Calculated properties

Within r²SCAN, SrMgPt (space group Pnma) is found to have an interband ε2 (3 eV) of 8.7 and an interband ε2 (5 eV) of 2.8. Within r²SCAN, Zr2CN (space group C2/c) is found to have an interband ε2 (3 eV) of 4.5 and an interband ε2 (5 eV) of 9.3. Ba2GaSn2 (space group Amm2) was studied in r²SCAN, where its interband ε2 (0.5 eV) equals 22, its interband ε2 (0.75 eV) equals 19, its interband ε2 (1 eV) equals 16, its interband ε2 (1.25 eV) equals 19, its interband ε2 (1.5 eV) equals 17 and its interband ε2 (2 eV) equals 9.1. LaMg4Pd2 (space group Cmmm) was studied in r²SCAN, where its interband ε2 (0.5 eV) equals 120, its interband ε2 (0.75 eV) equals 70, its interband ε2 (1 eV) equals 33, its interband ε2 (1.25 eV) equals 19, its interband ε2 (1.5 eV) equals 17 and its interband ε2 (2 eV) equals 9.8. Ca5InGa2 (space group I4/mcm) was studied in r²SCAN, where its interband ε2 (3 eV) equals 3.4 and its interband ε2 (5 eV) equals 6.3. NbCrB (space group Pnma) was studied in r²SCAN, where its interband ε2 (0.5 eV) equals 71, its interband ε2 (0.75 eV) equals 51, its interband ε2 (1 eV) equals 41, its interband ε2 (1.25 eV) equals 33, its interband ε2 (1.5 eV) equals 30 and its interband ε2 (2 eV) equals 25. Within r²SCAN, ScTaFeCo (space group F-43m) is found to have an interband ε2 (0.5 eV) of 62, an interband ε2 (0.75 eV) of 22, an interband ε2 (1 eV) of 17, an interband ε2 (1.25 eV) of 14, an interband ε2 (1.5 eV) of 17 and an interband ε2 (2 eV) of 26. Within r²SCAN, Zr3SnC (space group Cmcm) is found to have an interband ε2 (3 eV) of 13 and an interband ε2 (5 eV) of 9.2. TiZn4 (space group Imma) was studied in r²SCAN, where its interband ε2 (0.5 eV) equals 48, its interband ε2 (0.75 eV) equals 40, its interband ε2 (1 eV) equals 31, its interband ε2 (1.25 eV) equals 26, its interband ε2 (1.5 eV) equals 24 and its interband ε2 (2 eV) equals 17. Tl2F5 (space group C2/c) was studied in r²SCAN, where its interband ε2 (0.5 eV) equals 2.4, its interband ε2 (0.75 eV) equals 1.2, its interband ε2 (1 eV) equals 0.94, its interband ε2 (1.25 eV) equals 0.51, its interband ε2 (1.5 eV) equals 0.26 and its interband ε2 (2 eV) equals 0.08. Within r²SCAN, AuIn (space group Cmcm) is found to have an interband ε2 (3 eV) of 6.6 and an interband ε2 (5 eV) of 3.5. Within r²SCAN, CrIr (space group Cmmm) is found to have an interband ε2 (0.5 eV) of 42, an interband ε2 (0.75 eV) of 44, an interband ε2 (1 eV) of 40, an interband ε2 (1.25 eV) of 38, an interband ε2 (1.5 eV) of 36 and an interband ε2 (2 eV) of 31. LaRh2Ga (space group R-3m) was studied in r²SCAN, where its interband ε2 (3 eV) equals 15 and its interband ε2 (5 eV) equals 5.6. NiPt2Au (space group P4mm) was studied in r²SCAN, where its interband ε2 (3 eV) equals 11 and its interband ε2 (5 eV) equals 5.3. Within r²SCAN, La5NiSn2 (space group Pbam) is found to have an interband ε2 (0.5 eV) of 46, an interband ε2 (0.75 eV) of 45, an interband ε2 (1 eV) of 30, an interband ε2 (1.25 eV) of 26, an interband ε2 (1.5 eV) of 23 and an interband ε2 (2 eV) of 17. La3Pt2Ga4 (space group C2/m) was studied in r²SCAN, where its interband ε2 (0.5 eV) equals 71, its interband ε2 (0.75 eV) equals 51, its interband ε2 (1 eV) equals 36, its interband ε2 (1.25 eV) equals 26, its interband ε2 (1.5 eV) equals 25 and its interband ε2 (2 eV) equals 16.